Simulation summary

Formula & System & Method & Remark & Overall ESR hyperfine broadening from In, Ga and H nuclei (standard deviation σ) [mT] & Standard deviation of the complete electron paramagnetic resonance line shape from hyperfine coupling to all indium, gallium and hydrogen nuclei but the single largest contributor [mT] & Spin-density participation ratio normalised to a cell of about 170 atoms \\
\hline
a-InGaZnO4 & O vacancy holding one H (charge 0; as H on metal; the missing O was bonded to 1 Ga and 3 Zn; nearest metals Zn at 1.7 Å, Zn at 1.9 Å, Ga at 2.1 Å, Zn at 2.2 Å and In at 3.4 Å) & HSE06 on r2SCAN geometries & not checked against measurements; a learned potential made the glass; it may ionize in a larger cell; this form is never the stable one in HSE06 & 22.5 & 8.7 & 0.058 \\